Within r²SCAN+U, CrHfVO₆ [P4₂nm, #102] is found to have a net magnetization of 0.36 T. RbCeIn₂I₆ [R3, #146] was studied in r²SCAN+U, where its net magnetization equals 0.023 T. Within r²SCAN+U, RbSrCrF₆ [Imma, #74] is found to have a net magnetization of 0.24 T. Within r²SCAN+rVV10, Cs₄CeY₃S₈ [R-3m, #166] is found to have a net magnetization of 0.025 T.